DFT results

Si4CH3Br (P3); HSE06+D3; E$_f$ -0.19 eV/atom